Calculated properties

- Li4InRh3O8 (space group R-3m, #166): r²SCAN+SOC spin splitting ΔEVB 0.00 meV, spin-splitting coefficient αVB 0.00 eV Å, conduction-band spin splitting 0.00 meV, conduction-band spin-splitting coefficient α 0.00 eV Å
- Cs4TlSbCl12 (space group I41/amd, #141): r²SCAN+SOC spin splitting ΔEVB 0.00 meV, spin-splitting coefficient αVB 0.00 eV Å, conduction-band spin splitting 0.00 meV, conduction-band spin-splitting coefficient α 0.00 eV Å
- KLiMoO4 (space group Cc): r²SCAN+SOC spin splitting ΔEVB 0.00 meV, conduction-band spin splitting 16 meV
- Ag5Hg4P8Cl5 (space group C2/m, #12): r²SCAN+SOC spin splitting ΔEVB 0.00 meV, spin-splitting coefficient αVB 0.00 eV Å, conduction-band spin splitting 0.00 meV, conduction-band spin-splitting coefficient α 0.00 eV Å
- Tl4TeBr2 (space group I-42d, #122): r²SCAN+SOC spin splitting ΔEVB 0.00 meV, conduction-band spin splitting 9 meV
- GaRhO3 (space group Cmc21): r²SCAN+SOC spin splitting ΔEVB 100 meV, conduction-band spin splitting 46 meV
- CsYGeS4 (space group P21/m): r²SCAN+SOC spin splitting ΔEVB 0.00 meV, spin-splitting coefficient αVB 0.00 eV Å, conduction-band spin splitting 0.00 meV, conduction-band spin-splitting coefficient α 0.00 eV Å
- CsNaZrSe3 (space group Cmcm, #63): r²SCAN+SOC spin splitting ΔEVB 0.00 meV, spin-splitting coefficient αVB 0.00 eV Å, conduction-band spin splitting 0.00 meV, conduction-band spin-splitting coefficient α 0.00 eV Å
- C3H3BrN2 (space group P21/c, #14): r²SCAN+SOC spin splitting ΔEVB 0.00 meV, spin-splitting coefficient αVB 0.00 eV Å, conduction-band spin splitting 0.00 meV, conduction-band spin-splitting coefficient α 0.00 eV Å
- RbTaF6 (space group R-3): r²SCAN+SOC spin splitting ΔEVB 0.00 meV, spin-splitting coefficient αVB 0.00 eV Å, conduction-band split-off energy 0.48 eV, conduction-band spin splitting 0.00 meV, conduction-band spin-splitting coefficient α 0.00 eV Å
- Ba2YInS5 (space group Cmc21): r²SCAN+SOC spin splitting ΔEVB 0.00 meV, conduction-band spin splitting 0.00 meV
- Fr2NaGaCl6 (space group Fm-3m, #225): r²SCAN+SOC spin splitting ΔEVB 0.00 meV, spin-splitting coefficient αVB 0.00 eV Å, conduction-band spin splitting 0.00 meV, conduction-band spin-splitting coefficient α 0.00 eV Å
- BaCdIn2Cl6 (space group R-3): r²SCAN+SOC spin splitting ΔEVB 0.00 meV, spin-splitting coefficient αVB 0.00 eV Å, conduction-band spin splitting 0.00 meV, conduction-band spin-splitting coefficient α 0.00 eV Å
- Cs4CaMg3F12 (space group R-3m, #166): r²SCAN+SOC spin splitting ΔEVB 0.00 meV, spin-splitting coefficient αVB 0.00 eV Å, conduction-band spin splitting 0.00 meV, conduction-band spin-splitting coefficient α 0.00 eV Å
- ordered Mg0.125Zn0.875O (space group Cm, #8): r²SCAN+SOC spin splitting ΔEVB 0.00 meV, conduction-band spin splitting 0.00 meV
- rubidium ditungstate (space group P21/c, #14): r²SCAN+SOC spin splitting ΔEVB 0.00 meV, spin-splitting coefficient αVB 0.00 eV Å, conduction-band spin splitting 0.00 meV, conduction-band spin-splitting coefficient α 0.00 eV Å
- Sr3SnCl8 (space group I4/mmm, #139): r²SCAN+SOC spin splitting ΔEVB 0.00 meV, spin-splitting coefficient αVB 0.00 eV Å, conduction-band spin splitting 0.00 meV, conduction-band spin-splitting coefficient α 0.00 eV Å
- Rb2PtI2Br4 (space group I4/mmm): r²SCAN+SOC spin splitting ΔEVB 0.00 meV, spin-splitting coefficient αVB 0.00 eV Å, conduction-band spin splitting 0.00 meV, conduction-band spin-splitting coefficient α 0.00 eV Å
- SrCeS3 (space group Pnma, #62): r²SCAN+SOC spin splitting ΔEVB 0.00 meV, spin-splitting coefficient αVB 0.00 eV Å, conduction-band spin splitting 0.00 meV, conduction-band spin-splitting coefficient α 0.00 eV Å
- aluminum(III) oxide (space group C2/m, #12): r²SCAN+SOC spin splitting ΔEVB 0.00 meV, spin-splitting coefficient αVB 0.00 eV Å, conduction-band spin splitting 0.00 meV, conduction-band spin-splitting coefficient α 0.00 eV Å
- C8H10ClN3O2 (space group P-1, #2): r²SCAN+SOC spin splitting ΔEVB 0.00 meV, spin-splitting coefficient αVB 0.00 eV Å, conduction-band spin splitting 0.00 meV, conduction-band spin-splitting coefficient α 0.00 eV Å
- strontium zinc oxysulfide (space group Pnma, #62): r²SCAN+SOC spin splitting ΔEVB 0.00 meV, spin-splitting coefficient αVB 0.00 eV Å, conduction-band spin splitting 0.00 meV, conduction-band spin-splitting coefficient α 0.00 eV Å
- CsAsCl4 (space group P21): r²SCAN+SOC spin splitting ΔEVB 0.00 meV, conduction-band spin splitting 1 meV
- C14H18Cl2N2O2 (space group P-1, #2): r²SCAN+SOC spin splitting ΔEVB 0.00 meV, spin-splitting coefficient αVB 0.00 eV Å, conduction-band spin splitting 0.00 meV, conduction-band spin-splitting coefficient α 0.00 eV Å